First-principles data

According to r2SCAN+SOC, the (110) face of Ag-In-Bi compound AgInBi [F-43m] (4.8-Å-thick slab) has a calculated VBM–CBM gap of 0.00 eV.

At the TASK level, a neutral As vacancy defect (v(As)) (site 3 of 4) in In4Al3As4Sb3 [Imm2] (28-atom supercell) (remark: doubtful) shows a cell spin magnetic moment of 0.333 μB and a maximum local spin moment of 0.043 μB.

At the PBEsol level, neutral antisite Te on the Li sublattice (Te(Li)) in LiNbTe2 (lithium niobium telluride) [P63/mmc] (32-atom supercell) shows an avg. 1NN radial relaxation around the defect (+ outward, − inward) of 0.213 Å and a maximum atomic displacement in the host lattice of 0.220 Å.

According to r²SCAN, InAl2As3 (indium aluminum arsenide) [P1] has a cell parameter a of 4.113 Å, a b of 7.127 Å and a length of lattice vector c of 10.88 Å.

According to LDA, GaAl2P2As [I-4m2] has a single-crystal elastic constant C13 of 64.30 GPa, a single-crystal elastic constant C33 of 128.3 GPa, a single-crystal elastic constant C44 of 59.56 GPa, a νH of 0.270 and a Vickers hardness HV from an empirical formula of 7.044 GPa.

According to mTASK, the (001) surface of KCl3 [P-1] (22.8 Å film) has an ionization potential of 7.50 eV.

At the r2SCAN+SOC level, a neutral Ca-on-Ga antisite in Ca2Cu3Ga [P63/mmc] (36-atom cell) shows a N(E) within ~0.4 eV of EF of 0.476 states/eV per atom.

At the v2-sregTM level, a (001) film of Ru-Co compound Ru2Co3 (≈13-Å-thick layer, film plane {110} in the underlying cubic frame, outermost Ru exchanged for Ir) shows a workfunction of 4.91 eV.

At the HSE06 level, a sheet of TiMnS4 (titanium manganese sulfide) [P2/m] (2 monolayers) shows a magnetic moment per atom of 0.50 μB/atom.

According to LDA, a neutral Zr vacancy defect (v(Zr)) (site 1 of 3) in Zr-Ru-Al compound Zr5Ru6Al [Immm] (24 atoms per supercell, pure elements as reference) (remark: doubtful: it includes the strain energy of another functional's geometry) has a formation enthalpy of 5.29 eV.

At the vdW-DF-cx level, YWN3 [C2/m] shows a calculated VBM–CBM gap of 0.48 eV.

At the rVV10 level, Te substituting for Se in FeRhSe2 [P-4m2] (6.25% Te) (remark: doubtful) shows a N(E) within ~0.4 eV of EF of 0.706 states/eV per atom and a maximum local spin moment of 2.144 μB.